First-principles data

| formula | symmetry | functional | result |
|---|---|---|---|
| SrMg2Si2 | I4/mmm | r2SCAN | theoretical density 2.83 g/cc; ΔE vs. competing phases -5 meV atom⁻¹; cohesive energy (E$_{coh}$) 3.29 eV/atom; density of states at the Fermi energy 0.22 per eV per atom |
| GaAlBr$_{4}$ | I-42m | r2SCAN+D4 | net spin moment 0.0 Bohr magnetons per atom |
| LaTc$_{2}$Si$_{2}$ | I4/mmm | PBE | net spin moment 0.0 Bohr magnetons per atom |
| LiMnSb | P4/nmm | r2SCAN+rVV10 | net spin moment 0.0 Bohr magnetons per atom |
| La$_{2}$MgGeO$_{6}$ | R-3 | HSE06 | theoretical band-gap energy 6.0 eV |
| NaPtP | P-6m2 | r2SCAN | theoretical density 6.90 g/cc; cohesive energy (E$_{coh}$) 3.99 eV/atom; density of states at the Fermi energy 0.425 per eV per atom |
| BaPb$_{3}$S$_{4}$ | R-3m | r2SCAN | ΔH$_{f}$ -1.1 eV/atom |
| Dion–Jacobson perovskite RbSr$_{2}$Nb$_{3}$O$_{10}$ | - | a calculation of effective masses (r2SCAN on HSE06's structure, without spin-orbit coupling) | splitting between the top two valence bands at the VBM 0.00 eV; minimum interband spacing to the next-higher band over near-edge electron states 0.43 eV; smallest energy separation to the next band among states near the valence band maximum 0.00 eV |